Calculated properties

Crystal	Method	Result
PtGa2/InGaAs2(110) stack	DFT (r2SCAN)	interfacial energy 0.70 J m-2
InSe(0001) [P-6m2]/LiCoO2(10-14) heterojunction	r2SCAN+rVV10 with HSE06 band edges	valence-band offset (InSe minus LiCoO2) 0.84 eV; conduction-band offset (InSe minus LiCoO2) -2.31 eV